Calculated properties

r2SCAN meta-GGA gives an O atom (bonded to 3 In and 1 Zn; 3.11 Å from the defect) at an O vacancy (charge 0; the missing O was bonded to 3 In; nearest metals In at 1.6 Å, In at 1.9 Å, In at 2.1 Å, In at 3.6 Å and In at 3.6 Å) in amorphous InZnO_x (In/Zn = 5/1) (remark: such values missed their lab check; a learned potential made the glass; the sign means little, as η is near 1) a ¹⁷O C_Q of 2.51 MHz and an asymmetry parameter of the nuclear quadrupole interaction of 0.90.
HSE06 on r2SCAN geometries gives an O atom (of a hydroxyl; neighbours Zn at 2.05 Å (which has 4 O), Zn at 2.12 Å (4 O), In at 2.25 Å (6 O); H at 0.971 Å; 0.97 Å from the defect) at interstitial H (charge +1; as a hydroxyl; nearest metals Zn at 2.4 Å, Zn at 2.5 Å, In at 2.7 Å, In at 2.7 Å and Zn at 3.0 Å) in amorphous InZnO_x (In/Zn = 1/2) (remark: such values missed their lab check; a learned potential made the glass) a ¹⁷O C_Q of -5.77 MHz and an asymmetry parameter of the nuclear quadrupole interaction of 0.22.
r2SCAN meta-GGA predicts that an O atom (bonded to 3 Ga; 2.80 Å from the defect) at an O vacancy (charge +2; the missing O was bonded to 1 In and 2 Ga; nearest metals Ga at 2.2 Å, In at 2.3 Å, Ga at 2.7 Å, Ga at 2.9 Å and Ga at 3.3 Å) in amorphous InGaO_x (In/Ga = 1/5) (remark: such values missed their lab check; a learned potential made the glass) has a ¹⁷O C_Q of 4.73 MHz and an asymmetry parameter of the nuclear quadrupole interaction of 0.14.
r2SCAN meta-GGA gives an O atom (bonded to 1 In and 3 Zn; 3.39 Å from the defect) at interstitial H (charge +1; as a hydroxyl; nearest metals Zn at 2.3 Å, Zn at 2.4 Å, In at 2.7 Å, Zn at 2.9 Å and Zn at 3.2 Å) in amorphous In-Zn oxide (In:Zn = 1:3) (remark: such values missed their lab check; a learned potential made the glass; includes a lasting rearrangement of the glass) a ¹⁷O C_Q of 2.36 MHz and an asymmetry parameter of the nuclear quadrupole interaction of 0.40.
LAK on r2SCAN geometries gives an O atom (bonded to 2 In and 1 Ga; 3.93 Å from the defect) at interstitial H (charge -1; as a hydroxyl; nearest metals Zn at 2.3 Å, In at 2.5 Å, Zn at 2.5 Å, In at 2.7 Å and In at 3.0 Å) in amorphous In-Ga-Zn oxide (In:Ga:Zn = 3:1:1) (remark: such values missed their lab check; a learned potential made the glass; metals trap two of the electrons, and in HSE06 such forms are almost never as stable as charge +1) a ¹⁷O C_Q of -3.64 MHz.
LAK on r2SCAN geometries gives an O atom (neighbours Ga at 1.87 Å (which has 4 O), Ga at 1.93 Å (4 O), Ga at 1.94 Å (5 O); 2.69 Å from the defect) at an O vacancy (charge +2; the missing O was bonded to 1 In, 2 Ga and 1 Zn; nearest metals Zn at 2.2 Å, Ga at 2.3 Å, Ga at 2.3 Å, In at 2.5 Å and Ga at 3.3 Å) in amorphous indium gallium zinc oxide with an atomic ratio of In:Ga:Zn = 2:3:1 (remark: such values missed their lab check; a learned potential made the glass; includes a lasting rearrangement of the glass) a ¹⁷O C_Q of 5.24 MHz and an asymmetry parameter of the nuclear quadrupole interaction of 0.58.
HSE06 on r2SCAN geometries predicts that an O atom (bonded to 3 Ga at 1.87 to 1.90 Å) in amorphous indium gallium zinc oxide with an atomic ratio of In:Ga:Zn = 3:2:1 (sample 7, generated by quenching, no defect introduced) (remark: such values missed their lab check; a learned potential made the glass) has a ¹⁷O C_Q of 4.81 MHz.
LAK on r2SCAN geometries gives an O atom (neighbours Ga at 1.94 Å (which has 4 O), In at 2.10 Å (5 O), In at 2.16 Å (6 O); 1.68 Å from the defect) at an O vacancy (charge +2; the missing O was bonded to 4 In; nearest metals In at 2.3 Å, In at 2.4 Å, In at 2.4 Å, Zn at 2.8 Å and In at 3.3 Å) in amorphous indium gallium zinc oxide with an atomic ratio of In:Ga:Zn = 1:1:2 (remark: such values missed their lab check; a learned potential made the glass; includes a lasting rearrangement of the glass; the sign means little, as η is near 1) a ¹⁷O C_Q of 2.47 MHz and an asymmetry parameter of the nuclear quadrupole interaction of 0.95.
LAK on r2SCAN geometries gives an O atom (bonded to 2 In and 1 Ga; 2.59 Å from the defect) at interstitial H (charge -1; as a hydroxyl; nearest metals Zn at 2.5 Å, In at 2.6 Å, In at 2.8 Å, In at 2.9 Å and In at 3.3 Å) in amorphous In-Ga-Zn oxide (In:Ga:Zn = 10:1:1) (remark: such values missed their lab check; a learned potential made the glass; it may ionize in a larger cell; metals trap two of the electrons, and in HSE06 such forms are almost never as stable as charge +1) a ¹⁷O C_Q of 4.53 MHz.
r2SCAN meta-GGA gives an O atom (bonded to 3 In and 1 Ga; 2.95 Å from the defect) at interstitial H (charge +1; as a hydroxyl; nearest metals In at 2.3 Å, In at 2.5 Å, In at 2.8 Å, In at 2.8 Å and In at 2.8 Å) in amorphous InGaO_x (In/Ga = 2/1) (remark: such values missed their lab check; a learned potential made the glass) a ¹⁷O C_Q of 3.31 MHz and an asymmetry parameter of the nuclear quadrupole interaction of 0.88.
LAK on r2SCAN geometries predicts that an O atom (bonded to 3 Ga and 1 Zn; 3.39 Å from the defect) at an O vacancy (charge 0; the missing O was bonded to 3 Ga; nearest metals Ga at 1.6 Å, Ga at 1.7 Å, Ga at 2.1 Å, Zn at 2.8 Å and Ga at 3.0 Å) in amorphous GaZnO_x (Ga/Zn = 5/1) (remark: such values missed their lab check; a learned potential made the glass) has a ¹⁷O C_Q of 2.71 MHz.
LAK on r2SCAN geometries predicts that an O atom (bonded to 2 In and 2 Zn; 3.01 Å from the defect) at an O vacancy holding one H (charge -1; as H on metal; the missing O was bonded to 2 In and 2 Zn; nearest metals Zn at 1.8 Å, In at 1.8 Å, Zn at 2.3 Å, In at 2.3 Å and Zn at 3.3 Å) in amorphous In-Zn oxide (In:Zn = 2:1) (remark: such values missed their lab check; a learned potential made the glass; the structure isn't a minimum in HSE06; it may ionize in a larger cell; metals trap two of the electrons, and in HSE06 such forms are almost never as stable as charge +1) has a ¹⁷O C_Q of 2.51 MHz.